We ran DFT-r2SCAN on monoclinic Ba3Zn4In2 in C2/m, no. 12 and found that its interband ε2 (3 eV) is 8.6 and its interband ε2 (5 eV) is 4.9. When tetragonal MgPt5Zn4 in P4/mmm, no. 123 is calculated with DFT-r2SCAN, the interband ε2 (3 eV) is 10 and the interband ε2 (5 eV) is 6.6. We ran r2SCAN+rVV10 on trigonal Ba2RhBi6 in P-3m1, no. 164 and found that its interband ε2 (3 eV) is 11 and its interband ε2 (5 eV) is 6.1. We ran DFT-r2SCAN on hexagonal Sc2Co3Pd in P63/mmc, no. 194 and found that its interband ε2 (3 eV) is 15 and its interband ε2 (5 eV) is 8.7. When monoclinic TiPd3In in C2/m, no. 12 is calculated with DFT-r2SCAN, the interband ε2 (0.5 eV) is 54, the interband ε2 (0.75 eV) is 55, the interband ε2 (1 eV) is 36, the interband ε2 (1.25 eV) is 33, the interband ε2 (1.5 eV) is 35 and the interband ε2 (2 eV) is 25. When orthorhombic IrAg2Zn8 in Immm, no. 71 is calculated with DFT-r2SCAN, the interband ε2 (3 eV) is 16 and the interband ε2 (5 eV) is 6.1. When cubic RuCuZnGa in F-43m, no. 216 is calculated with DFT-r2SCAN, the interband ε2 (3 eV) is 8.7 and the interband ε2 (5 eV) is 7.4. We ran DFT-r2SCAN on tetragonal Mg3CuAu12 in P4/mmm, no. 123 and found that its interband ε2 (3 eV) is 9.6 and its interband ε2 (5 eV) is 4.4. When tetragonal Pt9Zn2Sb in P4/mmm, no. 123 is calculated with DFT-r2SCAN, the interband ε2 (3 eV) is 19 and the interband ε2 (5 eV) is 7.2. We ran DFT-r2SCAN on NdAu2In4 in Pnma and found that its interband ε2 (0.5 eV) is 75, its interband ε2 (0.75 eV) is 48, its interband ε2 (1 eV) is 38, its interband ε2 (1.25 eV) is 39, its interband ε2 (1.5 eV) is 35 and its interband ε2 (2 eV) is 33. When orthorhombic La2SnSe in Cmcm, no. 63 is calculated with r2SCAN+rVV10, the interband ε2 (0.5 eV) is 40, the interband ε2 (0.75 eV) is 26, the interband ε2 (1 eV) is 23, the interband ε2 (1.25 eV) is 13, the interband ε2 (1.5 eV) is 11 and the interband ε2 (2 eV) is 9.2. We ran DFT-r2SCAN on PtGeBi in P213 and found that its interband ε2 (0.5 eV) is 162, its interband ε2 (0.75 eV) is 75, its interband ε2 (1 eV) is 42, its interband ε2 (1.25 eV) is 35, its interband ε2 (1.5 eV) is 30 and its interband ε2 (2 eV) is 27.